Calculated properties

Task: estimate the PBEsol result for RhPd in P4/mmm.
Answer: cell parameter a 2.714 Å, unit-cell edge length c 3.801 Å, density 12.41 g/cm^3, mean nearest-neighbour distance 2.701 Å and smallest interatomic separation 2.701 Å